Computed values

intermetallic BaPd5 in P6/mmm, Sr substituting for Ba (Sr_Ba), sublattice concentration 1/6 by DFT-r2SCAN => lattice parameter a 5.518 Å, cell length c 4.368 Å, average bond length at the dopant site (18 nearest neighbors) 3.384 Å, relative change in volume per atom -0.650 %
intermetallic La3Au3Zn8 in P-1, neutral Au self-interstitial (Au_i), 28-atom supercell, elemental reference states by DFT-r2SCAN => defect formation energy 0.88 eV